{"compound": "FeThAsN", "space_group": "P4/nmm", "method": "r2SCAN", "calculated smallest valence-to-conduction band separation at the same k-point [eV]": 0.52, "calculated E_gap with SO coupling [eV]": 0.28}
{"compound": "ScCrO4 (scandium chromium oxide)", "space_group": "I4_1/amd", "system": "double counting: following, bands: r2scan, kelvin: 600", "method": "r²SCAN+DMFT at 600 K", "share of the density of states projected onto magnetic ions at the poorer edge of that gap [%]": 0.00}